formula	space group	functional	mean free-carrier plasma frequency ω_pl [eV]
Co2BeAl	Fm-3m	r2SCAN, from the Fermi surface	5.87
ScCo	Pm3̄m	r2SCAN, from the Fermi surface	3.52
anti-rutile dititanium nitride	-	r2SCAN, from the Fermi surface	3.94
ThCr2Si2-type SrCo2Si2	I4/mmm	r2SCAN, from the Fermi surface	3.72
Fe₇Co₈Al	Pm3̄m	r2SCAN, from the Fermi surface	5.70
LiTiTa₃N₅	Pmm2	r2SCAN, from the Fermi surface	2.63
PaNi₅	F4̄3m	r2SCAN, from the Fermi surface	2.37
FeAl	R-3m	r2SCAN, from the Fermi surface	3.28
Ni₉Si	Cmmm	r2SCAN, from the Fermi surface	4.66
Ti₃Au₂N₂	P3̄m1	r2SCAN, from the Fermi surface	2.70
Os5ZnAl7	I4mm	r2SCAN, from the Fermi surface	4.10
LaAl₄	I4/mmm	r2SCAN, from the Fermi surface	5.03
PaCoSi	Pnma	r2SCAN, from the Fermi surface	0.63
WNiPt	C2/c	r2SCAN, from the Fermi surface	4.26
MoIr₂	P2₁/m	r2SCAN, from the Fermi surface	4.14
LuSc₃Al₈	R3m	r2SCAN, from the Fermi surface	4.01
Ti₂VC₃	Immm	r2SCAN, from the Fermi surface	4.62
Ti3TaNi12	P-6m2	r2SCAN, from the Fermi surface	2.12